Formula, Symmetry, System, Functional, Remark, Result
triclinic Ni₅S, P-1, same cell size and shape as Pd₅S, optB86b-vdW, "doubtful: the cells may differ in a second way, such as a distortion that only some of them made, so their differences needn't come from the stated change", density of states within about 0.2 eV of the Fermi energy 1.709 states/eV per atom; spin polarization near the Fermi level -37.13 %; max. atomic spin moment ms 0.389 μ_B
V6GaRh, Pm-3, -, MACE-MPA-0 (machine-learned potential), -, lowest optical-branch frequency at the BZ center (negative for an imaginary mode) 85.56 cm⁻¹
orthorhombic Cu₃Ag, Pmm2, -, DFT (PBEsol), doubtful, mean Fermi speed 9.241 10⁵ m/s
tetragonal Fe₇Pd₉, I4/mmm, -, TM, not the ground state, density of states within about 0.4 eV of the Fermi energy 0.947 states/eV per atom; spin polarization near the Fermi level -6.56 %; max. atomic spin moment ms 2.962 μ_B
monoclinic Sr₂Hf₂ZrO₈, C2/m, same cell size and shape as Ba₂Hf₂ZrO₈, hybrid DFT (HSE06), -, theoretical energy gap 5.6 eV
Ag3AsS4, Pmn21, +4.5% shear strain between [100] and [010], DFT (r2SCAN), -, hole eff. mass (directional harmonic avg.) 0.670 m_0; energy relative to the unstrained structure 1.650 meV/atom; τ 0.519 GPa
tetragonal TiTa₂Al₂, P4/mbm, -, DFT (PBEsol), without LO-TO splitting, top zone-centre optical mode 476 cm⁻¹
orthorhombic CsMg₃CdSb₃, Pmm2, -, DFT (r2SCAN), -, bulk elastic modulus 24 GPa